formula	space group	case	method	remark	γ$_{surf}$ [J/m²]
Mo$_{13}$W$_{2}$(001) surface	P$\bar{1}$	12.8 Å thick	PBEsol	doubtful: a label or description may not fit the structure that was computed	3.70